Compound & Space group & Method & Remark & Result \\
\hline
hexagonal Hf-Fe-Sn compound Hf₆FeSn₂ & P6̄2m & PET-OMat-S (machine-learned potential) & - & Voigt–Reuss–Hill shear modulus 57.56 GPa; modulus of elasticity (Hill average) 147.6 GPa; elastic stiffness c11 189.6 GPa; elastic stiffness c12 76.71 GPa; elastic stiffness c13 88.21 GPa; elastic stiffness c33 139.0 GPa \\
Sr2Ag2ZrS5 & C2/m & PET-MAD-S 1.6 (machine-learned potential) & - & Voigt–Reuss–Hill shear modulus 29.96 GPa; modulus of elasticity (Hill average) 77.95 GPa; ν_VRH 0.301; longitudinal wave velocity of the polycrystalline aggregate 4.719 km/s; polycrystalline shear wave velocity 2.518 km/s; Debye temperature from elastic constants 296.3 K \\
monoclinic ordered LiBa₀.₅Sr₀.₂₅Ca₀.₂₅Bi & C2/m & LC-ωPBE & - & Voigt–Reuss–Hill shear modulus 26.67 GPa; modulus of elasticity (Hill average) 63.63 GPa; highest zone-center phonon frequency of the computed cell 381.9 cm-1; E_mix (ref. Li₂BaSrBi₂ and Li₂BaCaBi₂, both P3̄m1) 6.678 meV per atom; ν_VRH 0.193; longitudinal wave velocity of the polycrystalline aggregate 3.438 km/s \\
orthorhombic W₂NbCN₂ & Amm2 & PET-OMAD-S (machine-learned potential) & - & Voigt–Reuss–Hill shear modulus 204.1 GPa; modulus of elasticity (Hill average) 512.6 GPa; ν_VRH 0.256 \\
monoclinic Mn-Pd-Pt compound MnPd₃Pt₂ & C2 & PET-OMat-S (machine-learned potential) & not the ground state & Voigt–Reuss–Hill shear modulus 54.44 GPa; modulus of elasticity (Hill average) 141.9 GPa; highest zone-center phonon frequency of the computed cell 208.9 cm-1; E_mix (ref. MnPt₅ and MnPd₅, both C2/m) -23.77 meV per atom; ν_VRH 0.303; longitudinal wave velocity of the polycrystalline aggregate 3.715 km/s \\
monoclinic MgCd₃Zn₂Te₆ (magnesium cadmium zinc telluride) & Cm & MACE-MPA-0 (machine-learned potential) & - & Voigt–Reuss–Hill shear modulus 14.00 GPa; modulus of elasticity (Hill average) 37.30 GPa; highest zone-center phonon frequency of the computed cell 231.6 cm-1; ν_VRH 0.333; longitudinal wave velocity of the polycrystalline aggregate 3.305 km/s; polycrystalline shear wave velocity 1.656 km/s \\
orthorhombic Nb-Co-Ir compound Nb₂Co₃Ir₃ & Fmmm & PET-OMat-S (machine-learned potential) & - & Voigt–Reuss–Hill shear modulus 155.6 GPa; modulus of elasticity (Hill average) 389.3 GPa; highest zone-center phonon frequency of the computed cell 228.6 cm-1; E_mix (ref. NbIr₃ and NbCo₃, both Pm3̄m) 5.547 meV per atom; ν_VRH 0.251; longitudinal wave velocity of the polycrystalline aggregate 5.757 km/s \\
tetragonal ordered Cd₀.₇₅Zn₀.₂₅Te & I4̄2m & PET-OMat-S (machine-learned potential) & - & Voigt–Reuss–Hill shear modulus 14.96 GPa; modulus of elasticity (Hill average) 39.47 GPa; elastic stiffness c11 48.33 GPa; elastic stiffness c12 30.24 GPa; elastic stiffness c13 30.31 GPa; elastic stiffness c33 48.23 GPa \\
tetragonal ordered AlP₀.₅As₀.₅ & I4̄2d & PET-MAD-S 1.6 (machine-learned potential) & - & Voigt–Reuss–Hill shear modulus 43.66 GPa; modulus of elasticity (Hill average) 109.1 GPa; elastic stiffness c11 111.6 GPa; elastic stiffness c12 53.13 GPa; elastic stiffness c13 52.91 GPa; elastic stiffness c33 111.7 GPa \\
triclinic ordered Mo₁.₅W₀.₅OsTe₄ & P1 & PET-OMAD-S (machine-learned potential) & - & Voigt–Reuss–Hill shear modulus 21.27 GPa; modulus of elasticity (Hill average) 55.12 GPa; highest zone-center phonon frequency of the computed cell 268.1 cm-1; E_mix (ref. Mo₂OsTe₄ and W₂OsTe₄, both P1̄) -0.007 meV per atom; ν_VRH 0.296; longitudinal wave velocity of the polycrystalline aggregate 2.852 km/s \\
tetragonal ordered Ta₂W₂.₅Mo₀.₅ & P4/mmm & PET-MAD-S 1.6 (machine-learned potential) & - & Voigt–Reuss–Hill shear modulus 70.23 GPa; modulus of elasticity (Hill average) 187.8 GPa; elastic stiffness c11 279.5 GPa; elastic stiffness c12 150.9 GPa; elastic stiffness c13 147.8 GPa; elastic stiffness c33 273.9 GPa \\
LaSnO & P4/nmm & SevenNet-0 (machine-learned potential) & - & Voigt–Reuss–Hill shear modulus 13.35 GPa; modulus of elasticity (Hill average) 37.00 GPa; elastic stiffness c11 85.72 GPa; elastic stiffness c12 41.72 GPa; elastic stiffness c13 38.15 GPa; elastic stiffness c33 79.57 GPa \\
monoclinic Mn-Fe-Ga compound Mn₅Fe₅Ga₂ & C2/m & PET-OMat-S (machine-learned potential) & - & Voigt–Reuss–Hill shear modulus 86.30 GPa; modulus of elasticity (Hill average) 216.6 GPa; ν_VRH 0.255 \\
cubic Nb₂Ru₆B (niobium ruthenium boride) & Fm3̄m & PET-OMat-S (machine-learned potential) & - & Voigt–Reuss–Hill shear modulus 123.2 GPa; modulus of elasticity (Hill average) 320.1 GPa; elastic stiffness c11 388.9 GPa; elastic stiffness c12 204.2 GPa; elastic stiffness c44 149.4 GPa; ν_VRH 0.299 \\
orthorhombic ordered Hf₀.₇₅Zr₀.₂₅TiGe & Amm2 & PET-OMat-S (machine-learned potential) & - & Voigt–Reuss–Hill shear modulus 67.31 GPa; modulus of elasticity (Hill average) 171.8 GPa; highest zone-center phonon frequency of the computed cell 311.6 cm-1; E_mix (ref. HfTiGe and ZrTiGe, both I4/mmm) 0.706 meV per atom; ν_VRH 0.276; longitudinal wave velocity of the polycrystalline aggregate 5.028 km/s \\
HfTiCoIn & P4mm & PET-OMat-S (machine-learned potential) & - & Voigt–Reuss–Hill shear modulus 23.98 GPa; modulus of elasticity (Hill average) 67.24 GPa; elastic stiffness c11 160.8 GPa; elastic stiffness c12 79.43 GPa; elastic stiffness c13 106.4 GPa; elastic stiffness c33 125.4 GPa \\
rhombohedral Cs₂K₂CdAs₂ (cesium potassium cadmium arsenide) & R3̄m & SevenNet-l3i5 (machine-learned potential) & - & Voigt–Reuss–Hill shear modulus 4.96 GPa; modulus of elasticity (Hill average) 13.18 GPa; elastic stiffness c11 19.05 GPa; elastic stiffness c12 8.07 GPa; elastic stiffness c13 9.38 GPa; elastic stiffness c33 24.25 GPa \\
monoclinic ordered Ta₂.₇₅Nb₀.₂₅Se₁₂I & P2 & PET-OMat-S (machine-learned potential) & - & Voigt–Reuss–Hill shear modulus 5.58 GPa; modulus of elasticity (Hill average) 14.73 GPa; highest zone-center phonon frequency of the computed cell 303.1 cm-1; ν_VRH 0.321; longitudinal wave velocity of the polycrystalline aggregate 1.929 km/s; polycrystalline shear wave velocity 0.991 km/s \\
orthorhombic Sc₂ZrN₃ (scandium zirconium nitride) & Immm & SevenNet-l3i5 (machine-learned potential) & - & Voigt–Reuss–Hill shear modulus 131.6 GPa; modulus of elasticity (Hill average) 326.0 GPa; ν_VRH 0.239; longitudinal wave velocity of the polycrystalline aggregate 8.547 km/s; polycrystalline shear wave velocity 5.008 km/s; Debye temperature from elastic constants 726.7 K \\
monoclinic ZnHg₂Se₃ (zinc mercury selenide) & Cm & PET-OMat-S+D3(BJ) (machine-learned potential) & - & Voigt–Reuss–Hill shear modulus 16.82 GPa; modulus of elasticity (Hill average) 45.53 GPa; ν_VRH 0.354; longitudinal wave velocity of the polycrystalline aggregate 3.210 km/s; polycrystalline shear wave velocity 1.528 km/s; Debye temperature from elastic constants 170.5 K \\
monoclinic Mo-Mn-V-Co compound Mo₂Mn₂VCo & C2/m & PET-OMat-S (machine-learned potential) & - & Voigt–Reuss–Hill shear modulus 91.24 GPa; modulus of elasticity (Hill average) 242.2 GPa; highest zone-center phonon frequency of the computed cell 375.7 cm-1; E_mix (ref. Mo₂Mn₃Co and Mo₂V₃Co, both R3̄m) -45.53 meV per atom; ν_VRH 0.327; longitudinal wave velocity of the polycrystalline aggregate 6.292 km/s \\
In4AlP3Sb2 & I-4m2 & DFT-PBEsol & - & Voigt–Reuss–Hill shear modulus 28.43 GPa; modulus of elasticity (Hill average) 73.34 GPa; elastic stiffness c11 103.2 GPa; elastic stiffness c12 26.32 GPa; elastic stiffness c13 45.38 GPa \\
rhombohedral Co-Pt-Ni compound Co₂Pt₃Ni₂ & R3m & EAM (force field) & - & Voigt–Reuss–Hill shear modulus 61.67 GPa; modulus of elasticity (Hill average) 167.8 GPa; elastic stiffness c11 298.1 GPa; elastic stiffness c12 163.7 GPa; elastic stiffness c13 144.2 GPa; elastic stiffness c33 305.7 GPa \\
hexagonal Sc₃CuCd₃Si₂ (scandium copper cadmium silicide) & P6̄2m & SevenNet-l3i5 (machine-learned potential) & - & Voigt–Reuss–Hill shear modulus 31.54 GPa; modulus of elasticity (Hill average) 85.03 GPa; elastic stiffness c11 130.5 GPa; elastic stiffness c12 71.80 GPa; elastic stiffness c13 79.11 GPa; elastic stiffness c33 118.5 GPa \\